## BaSr2Ag6 [P6/mmm]
r²SCAN results
nearest neighbours (Ag–Ag): 2.73 Å
nearest neighbours (Sr–Ag): 3.46 Å
nearest neighbours (Ba–Ag): 3.48 Å

## Pt4Au [R-3m]
r²SCAN results
states at the Fermi level: 1.47 per eV per atom

## tetragonal LaCu2Sn2 [P4/nmm]
r²SCAN results
electrons per atom (filled shells, La 5d): 2.2
band centre from the Fermi level (filled shells, La 5d): -2.27 eV
electrons per atom (filled shells, La 4f): 0.2
band centre from the Fermi level (filled shells, La 4f): -1.58 eV
electrons per atom (filled shells, Cu 3d): 9.7
band centre from the Fermi level (filled shells, Cu 3d): -3.29 eV

## orthorhombic Y6Ru5Ga [Immm]
r²SCAN results
elastic constant (C11): 177 GPa
elastic constant (C12): 69.4 GPa
elastic constant (C13): 83.2 GPa
elastic constant (C22): 187 GPa
elastic constant (C23): 71.9 GPa
elastic constant (C33): 178 GPa

## monoclinic Rb4GeSiO6 [Cm]
r²SCAN + spin-orbit coupling results
valence spin splitting: 1 meV
conduction spin splitting: 0.00 meV

## monoclinic Y2CuS4 [P21/m]
r²SCAN results
field gradient Vzz (Cu): 4.18 ×10²¹ V/m²
field gradient's asymmetry (Cu): 0.73
quadrupole coupling size (Cu): 22.3 MHz
highest NQR line (Cu): 12.1 MHz

## orthorhombic LaCoGe2 [Cmcm]
r²SCAN results
states at the Fermi level: 0.34 per eV per atom

## monoclinic In2PaI4Cl2 [C2/m]
r²SCAN+rVV10 results
electron mass (along b): 2.8 m_e
electron mass (at 9° from [10−1]): 6.4 m_e
electron mass (at 29° from [101]): 14 m_e

## FeCo2SnN [P4/mmm]
r²SCAN results
site moments (Fe): 2.34 μB
site moments (Co): -0.68 μB

## orthorhombic BaSnS2 [Pnma]
r²SCAN+rVV10 results
energy above hull: 59 meV/atom
cohesive energy: 4.43 eV/atom
density: 4.46 g/cm³
formation energy with spin-orbit coupling: -1.467 eV/atom
experiment: BaSnS2 (monoclinic, P21/c): density 4.6298 g/cm³ (X-ray density)

## orthorhombic La4Rh3Ge [Pmm2]
r²SCAN results
interband ε2 (0.5 eV): 44
interband ε2 (0.75 eV): 30
interband ε2 (1 eV): 26
interband ε2 (1.25 eV): 26
interband ε2 (1.5 eV): 23
interband ε2 (2 eV): 26

## Hf8Al [I4/mmm]
r²SCAN results
states at the Fermi level per eV per atom of its element (Hf 5d): 0.79
states at the Fermi level per eV per atom of its element (Al 3p): 0.24